Computed values

Mg5CoO6 [C2/m, No. 12] by r2SCAN+U → single-crystal elastic constant C44 112 GPa, single-crystal elastic constant C55 114 GPa, single-crystal elastic constant C66 130 GPa, single-crystal elastic constant C15 18.6 GPa, single-crystal elastic constant C25 -20.2 GPa, single-crystal elastic constant C35 2.2 GPa
Ba2CaBi2 [Ibam, No. 72] by r2SCAN+rVV10 → energy above the convex hull 28 meV/atom, atomisation energy per atom 3.48 eV atom⁻¹, ρ_calc 5.62 g/cm3, formation energy per atom including spin-orbit coupling -1.110 eV atom⁻¹